Calculated properties

crystal	space group	case	method	smallest-magnitude principal component of the carbon-13 HFC tensor [MHz]	¹³C hyperfine principal value A_2 (intermediate in magnitude) [MHz]	¹³C hyperfine tensor eigenvalue with the largest absolute value [MHz]	core-polarization contribution to the ¹³C isotropic hyperfine coupling constant [MHz]
C	Fd-3m	Ge on C's site next to interstitial C, charge +1, spin 1/2, about C1 symmetry, nucleus: C with 3 C at 1.39 to 1.50 Å and 1 Ge at 1.82 Å, 2.13 Å from the atom with the most spin	DFT-HSE06	70.0	74.2	102	-8.58
4H-silicon carbide	P6₃mc	(Oᵢ–Be_Si) defect complex, 4H polytype, charge -1, spin 1/2, on the quasi-cubic site of Si, about Cs symmetry, nucleus: C with 4 Si at 1.85 to 1.90 Å, 2.82 Å from the atom with the most spin, mean of 2 alike	DFT-HSE06	9.01	9.23	16.5	-2.06